We ran DFT (r2SCAN) on the (112) facet of tetragonal AgInSn2Se2S4 in I41/amd and found that its surface energy γ is 0.35 J m⁻².